1. In4CuEu (Cmcm): r2SCAN meta-GGA bulk modulus K 55 GPa